Simulation summary

When Ca3Ir3Zn (space group Cmcm) is calculated with DFT-r2SCAN, the ε_2 at 3 eV excluding the intraband (Drude) term is 11 and the ε_2 at 5 eV excluding the intraband (Drude) term is 5.7.
We ran DFT-r2SCAN on ScVCu4Zn2 (space group P4/mmm) and found that its density of states at the Fermi energy is 0.29 per eV per atom.
When AlV4Se8 (space group F-43m) is calculated with DFT-HSE06, the computed smallest direct gap is 1.10 eV.
When ScMg2Sn2 (space group Cmcm) is calculated with DFT-r2SCAN, the Sc 3d projected DOS at the Fermi level (states/eV per Sc atom) is 0.66, the Sn 5s projected DOS at the Fermi level (states/eV per Sn atom) is 0.041 and the Sn 5p projected DOS at the Fermi level (states/eV per Sn atom) is 0.26.